DFT results

Within DFT-r2SCAN, HfTa5C4 (C2/m, #12) is found to have a mean Bader atomic volume of hafnium of 10.3 Å3, a mean Bader atomic volume of tantalum of 14.9 Å3 and a mean Bader atomic volume of carbon of 11.6 Å3.

KAg2YBr6 (R3) was studied in r2SCAN+rVV10, where its mean Bader atomic volume of potassium equals 21.2 Å3, its mean Bader atomic volume of silver equals 20.5 Å3, its mean Bader atomic volume of yttrium equals 14.9 Å3 and its mean Bader atomic volume of bromine equals 37.4 Å3.

Mn2Pd6Ag (C2/m, #12) was studied in DFT-r2SCAN, where its mean Bader atomic volume of manganese equals 11.2 Å3, its mean Bader atomic volume of palladium equals 16.4 Å3 and its mean Bader atomic volume of silver equals 15.8 Å3.

RbNpTeSe (R3m, #160) was studied in r2SCAN+rVV10, where its mean Bader atomic volume of rubidium equals 29.5 Å3, its mean Bader atomic volume of neptunium equals 23.5 Å3, its mean Bader atomic volume of tellurium equals 48.0 Å3 and its mean Bader atomic volume of selenium equals 39.7 Å3.

BaCaPd (P21/m) was studied in DFT-r2SCAN, where its mean Bader atomic volume of barium equals 36.8 Å3, its mean Bader atomic volume of calcium equals 18.7 Å3 and its mean Bader atomic volume of palladium equals 47.7 Å3.

Within r2SCAN+U+rVV10, RbCdFeCl5 (C2/c, #15) is found to have a mean Bader atomic volume of rubidium of 27.6 Å3, a mean Bader atomic volume of cadmium of 16.1 Å3, a mean Bader atomic volume of iron of 13.8 Å3 and a mean Bader atomic volume of chlorine of 32.8 Å3.

Within r2SCAN+rVV10, RbHfSe2F (P21/m, #11) is found to have a mean Bader atomic volume of rubidium of 26.9 Å3, a mean Bader atomic volume of hafnium of 12.6 Å3, a mean Bader atomic volume of selenium of 37.1 Å3 and a mean Bader atomic volume of fluorine of 16.5 Å3.

Within r2SCAN+rVV10, Ca2BiSb (R3m, #160) is found to have a mean Bader atomic volume of calcium of 15.8 Å3, a mean Bader atomic volume of bismuth of 52.4 Å3 and a mean Bader atomic volume of antimony of 49.9 Å3.

AgBi4F13 (I-4, #82) was studied in DFT-r2SCAN, where its mean Bader atomic volume of silver equals 19.9 Å3, its mean Bader atomic volume of bismuth equals 16.1 Å3 and its mean Bader atomic volume of fluorine equals 12.7 Å3.

Within r2SCAN+rVV10, Y5GeBi4 (I4/m, #87) is found to have a mean Bader atomic volume of yttrium of 17.3 Å3, a mean Bader atomic volume of germanium of 38.4 Å3 and a mean Bader atomic volume of bismuth of 43.6 Å3.

In3O3N (R-3m, #166) was studied in DFT-r2SCAN, where its mean Bader atomic volume of indium equals 13.1 Å3, its mean Bader atomic volume of oxygen equals 14.0 Å3 and its mean Bader atomic volume of nitrogen equals 14.4 Å3.

CrPd15Sb4 (P4/mmm, #123) was studied in DFT-r2SCAN, where its mean Bader atomic volume of chromium equals 11.3 Å3, its mean Bader atomic volume of palladium equals 16.0 Å3 and its mean Bader atomic volume of antimony equals 17.1 Å3.

Within DFT-r2SCAN, SmLuS3 (Cmcm, #63) is found to have a mean Bader atomic volume of samarium of 17.6 Å3, a mean Bader atomic volume of lutetium of 13.5 Å3 and a mean Bader atomic volume of sulfur of 27.2 Å3.

SiS2-type BeCl2 was studied in r2SCAN+rVV10, where its mean Bader atomic volume of beryllium equals 1.8 Å3 and its mean Bader atomic volume of chlorine equals 31.6 Å3.

Pd2Sc2O7 (Fd-3m, #227) was studied in DFT-r2SCAN, where its mean Bader atomic volume of palladium equals 11.2 Å3, its mean Bader atomic volume of scandium equals 8.5 Å3 and its mean Bader atomic volume of oxygen equals 11.2 Å3.

Within DFT-r2SCAN, LaY2Ga (P4/mmm, #123) is found to have a mean Bader atomic volume of lanthanum of 37.7 Å3, a mean Bader atomic volume of yttrium of 22.7 Å3 and a mean Bader atomic volume of gallium of 32.7 Å3.

Mg14FeGa (Amm2, #38) was studied in DFT-r2SCAN, where its mean Bader atomic volume of magnesium equals 13.9 Å3, its mean Bader atomic volume of iron equals 49.6 Å3 and its mean Bader atomic volume of gallium equals 44.0 Å3.

LaZr2Co9 (R-3m, #166) was studied in DFT-r2SCAN, where its mean Bader atomic volume of lanthanum equals 18.9 Å3, its mean Bader atomic volume of zirconium equals 14.0 Å3 and its mean Bader atomic volume of cobalt equals 13.7 Å3.

Within DFT-r2SCAN, Ti8C3O3N (R-3m, #166) is found to have a mean Bader atomic volume of titanium of 9.4 Å3, a mean Bader atomic volume of carbon of 12.6 Å3, a mean Bader atomic volume of oxygen of 11.1 Å3 and a mean Bader atomic volume of nitrogen of 11.0 Å3.

Ba2Sr4Ca3 (C2/m, #12) was studied in DFT-r2SCAN, where its mean Bader atomic volume of barium equals 49.5 Å3, its mean Bader atomic volume of strontium equals 42.3 Å3 and its mean Bader atomic volume of calcium equals 70.8 Å3.

La3Mg4Si4 (Immm, #71) was studied in DFT-r2SCAN, where its mean Bader atomic volume of lanthanum equals 25.9 Å3, its mean Bader atomic volume of magnesium equals 8.3 Å3 and its mean Bader atomic volume of silicon equals 37.0 Å3.

TlFeOsO6 (P312) was studied in r2SCAN+U, where its mean Bader atomic volume of thallium equals 16.4 Å3, its mean Bader atomic volume of iron equals 7.4 Å3, its mean Bader atomic volume of osmium equals 9.9 Å3 and its mean Bader atomic volume of oxygen equals 12.5 Å3.

Within DFT-r2SCAN, spinel CdCr2S4 (Fd-3m, #227) is found to have a mean Bader atomic volume of cadmium of 19.9 Å3, a mean Bader atomic volume of chromium of 9.9 Å3 and a mean Bader atomic volume of sulfur of 24.1 Å3.

Within DFT-r2SCAN, Hf4Ag3Au (P4mm, #99) is found to have a mean Bader atomic volume of hafnium of 17.9 Å3, a mean Bader atomic volume of silver of 19.9 Å3 and a mean Bader atomic volume of gold of 23.1 Å3.